{"formula": "AsNY2", "sg": "P4/mmm", "xc": "HSE06", "remark": "doubtful: the cell and its end members may not have kept one structure", "mixing energy relative to YN and YAs in the Fm-3m structure [meV per atom]": 495.2}